* InGa3Te2Se2 [P3m1], -4.5% biaxial strain in the (0001) plane: PET-OMat-S+D3(BJ) (machine-learned potential) strain energy per atom 32.08 meV/atom, direction-averaged in-plane stress σip (positive for tension) -4.131 GPa
* Co2SSb2O [Pm], +1.5% biaxial strain in the (010) plane, other dimensions held: DFT (PBE) strain energy per atom 5.510 meV/atom, direction-averaged in-plane stress σip (positive for tension) 3.617 GPa
* BC8 Si, -2% biaxial strain in the (001) plane: PET-OMAD-S (machine-learned potential) strain energy per atom 7.312 meV/atom, direction-averaged in-plane stress σip (positive for tension) -3.307 GPa
* trigonal Te [P3121], +3% uniaxial strain along [1-100]: PBE+D3(BJ) strain energy per atom 2.560 meV/atom, uniaxial stress (tension positive) 0.818 GPa
* Nb2VN3 [P-6m2], +3.6% biaxial strain in the (0001) plane: CHGNet 0.3.0 (machine-learned potential) strain energy per atom 27.09 meV/atom, direction-averaged in-plane stress σip (positive for tension) 12.28 GPa
* W2TiVO8 [Pmmm], +5.4% shear strain between [010] and [001]: PET-OMat-S (machine-learned potential) (remark: doubtful: it relaxed to a cell whose proportions differ from the given one's by over 8%) strain energy per atom 4.423 meV/atom, shear stress 2.247 GPa
* Ga5P2As3 [Cm], +4.5% uniaxial strain along [100], other dimensions held: GFN1-xTB (tight binding) strain energy per atom 15.83 meV/atom, uniaxial stress (tension positive) 4.592 GPa
* Sn2Ge3Se2Te3 [Cm], +3% biaxial strain in the (001) plane: PET-OMAD-S (machine-learned potential) strain energy per atom 10.37 meV/atom, direction-averaged in-plane stress σip (positive for tension) 1.972 GPa
* inverse perovskite Sm3InN, -0.75% uniaxial strain along [001]: PET-OMat-S (machine-learned potential) strain energy per atom 0.611 meV/atom, uniaxial stress (tension positive) -1.094 GPa
* Rh2O3 [R-3c], +1.5% biaxial strain in the (10-10) plane: MACE-MPA-0+D3(BJ) (machine-learned potential) strain energy per atom 4.331 meV/atom, direction-averaged in-plane stress σip (positive for tension) 4.254 GPa
* Ni4GeSi3 [P2_1], -4.5% biaxial strain in the (001) plane: GFN1-xTB (tight binding) (remark: doubtful: it relaxed to a cell whose proportions differ from the given one's by over 8%) strain energy per atom 15.53 meV/atom, direction-averaged in-plane stress σip (positive for tension) -4.057 GPa
* Ba2TiMoO6 [P4/mmm], -3.6% uniaxial strain along [110], other dimensions held: DFT (PBEsol) (remark: doubtful) strain energy per atom 19.55 meV/atom
* cubic BaTiO3 [Pm-3m], +0.8% biaxial strain in the (110) plane: CHGNet 0.3.0 (machine-learned potential) strain energy per atom 1.586 meV/atom, direction-averaged in-plane stress σip (positive for tension) 2.394 GPa
* Ga4PAs3 [R3m], -3% uniaxial strain along [0001]: DFT (PBE) strain energy per atom 8.696 meV/atom, uniaxial stress (tension positive) -3.938 GPa
* NiIBr, free-standing 2D crystal, +2% biaxial strain in its plane: MACE-MPA-0+D3(BJ) (machine-learned potential) strain energy per atom 5.329 meV/atom, mean in-plane 2D stress (positive = tensile) 0.982 N/m
* MnP-type NiSi [Pnma], -1.6% biaxial strain in the (001) plane: PET-OMat-S (machine-learned potential) (remark: doubtful: it relaxed to a cell whose proportions differ from the given one's by over 8%) strain energy per atom 5.283 meV/atom, direction-averaged in-plane stress σip (positive for tension) -4.445 GPa
* NaLaTi2O6 [P4/mmm], +2% biaxial strain in the (110) plane, other dimensions held: DFT (PBE) strain energy per atom 11.37 meV/atom, direction-averaged in-plane stress σip (positive for tension) 7.726 GPa
* Ni2GeSi [Pmc2_1], +1% biaxial strain in the (010) plane: MACE-MPA-0 (machine-learned potential) strain energy per atom 1.675 meV/atom, direction-averaged in-plane stress σip (positive for tension) 2.057 GPa
* hcp Cd [P63/mmc], -1.5% biaxial strain in the (10-10) plane: CHGNet 0.3.0 (machine-learned potential) strain energy per atom 0.518 meV/atom, direction-averaged in-plane stress σip (positive for tension) -0.177 GPa
* CdHgS2 [R3m], +2.4% biaxial strain in the (0001) plane, other dimensions held: PET-OMAD-S (machine-learned potential) strain energy per atom 11.52 meV/atom, direction-averaged in-plane stress σip (positive for tension) 2.926 GPa
* Ni2In3 [P-3m1], +1% biaxial strain in the (0001) plane: PET-OMat-S (machine-learned potential) strain energy per atom 1.986 meV/atom, direction-averaged in-plane stress σip (positive for tension) 1.712 GPa
* cubic BaSnO3, +1% uniaxial strain along [001], other dimensions held: rigid-ion Morse (force field) strain energy per atom 1.129 meV/atom, uniaxial stress (tension positive) 2.533 GPa
* HfSnO4 [Cmmm], +1.2% uniaxial strain along [100]: PET-OMAD-S (machine-learned potential) strain energy per atom 1.790 meV/atom, uniaxial stress (tension positive) 3.858 GPa
* Li2SrSiO4 [P3_121], +1.12% shear strain between [11-20] and [1-100]: PET-OMat-S+D3(BJ) (machine-learned potential) strain energy per atom 0.252 meV/atom, shear stress 0.639 GPa